{"compound": "reaction Si2HCl5(g) + e⁻ → SiHCl2SiCl2(g) + Cl⁻(g)", "system": "parent molecule: pentachlorodisilane", "method": "B2GP-PLYP-D3(BJ)//ωB97X-D3(BJ)", "remark": "not checked against measurements", "thermochemical onset at 0 K [eV]": 1.01}
{"compound": "the gas-phase dissociative electron attachment e⁻ + OsI → Os⁻ + I", "method": "CCSD(T)//ωB97X-D3(BJ)", "remark": "not checked against measurements", "thermochemical onset at 0 K [eV]": 1.29}
{"compound": "the gas-phase dissociative ionization e⁻ + SbClBr2 → SbClBr + Br⁺ + 2 e⁻", "method": "CCSD(T)//ωB97X-D3(BJ)", "remark": "not checked against measurements", "thermochemical onset at 0 K [eV]": 14.41}
{"compound": "the gas-phase dissociative ionization e⁻ + Ga(CH2SiMe3)Cl2 → GaCl2⁺ + CH2SiMe3 + 2 e⁻", "method": "B2GP-PLYP-D3(BJ)//ωB97X-D3(BJ)", "remark": "not checked against measurements", "thermochemical onset at 0 K [eV]": 11.43}
{"compound": "the gas-phase ion-pair formation e⁻ + RhF2 → RhF⁺ + F⁻ + e⁻", "method": "PBE0-D3(BJ)//ωB97X-D3(BJ)", "remark": "not checked against measurements", "thermochemical onset at 0 K [eV]": 10.24}
{"compound": "gas-phase ion-pair formation e⁻ + AlBr3(SMe2) → AlBr3⁻ + Me2S⁺ + e⁻", "method": "ωB97M-V//ωB97X-D3(BJ)", "remark": "not checked against measurements", "thermochemical onset at 0 K [eV]": 8.37}
{"compound": "ionizing electron–YCl3(NH3) collision in the gas phase that yields the YCl3 cation, a neutral NH3 fragment and 2 free electrons", "method": "CCSD(T)//ωB97X-D3(BJ)", "remark": "not checked against measurements", "thermochemical onset at 0 K [eV]": 12.21}
{"compound": "gas-phase dissociative electron attachment e⁻ + SiCl2(NHMe2) → SiCl(NHMe2)⁻ (as loosely held pieces) + Cl", "method": "CCSD(T)//ωB97X-D3(BJ)", "remark": "not checked against measurements", "thermochemical onset at 0 K [eV]": 3.96}